Computed values

| Formula | Space group | System | Method | Remark | Net moment [μB/atom] | experimental value |
|---|---|---|---|---|---|---|
| Eu1 Fe1 O3 | Pnma | - | r2SCAN+SOC | not the ground state | 2.07 | saturation moment per atom 0.008 μB (orthoferrite, in a saturating field, weak ferromagnetic moment of canted antiferromagnet) |
| Co3 Zn1 (110) surface | P4/mmm | 7.1 Å thick layer | HSE06 | doubtful: the cells may be in different spin or electronic states, so their differences needn't come from the stated change | 1.39 | - |
| Co3 Si1 (010) surface | Cmcm | 3.7 Å thick layer | r2SCAN | doubtful | 1.24 | - |
| I1 N1 U1 | P4/nmm | ultrathin sheet, 1L | rVV10+SOC | - | 0.57 | - |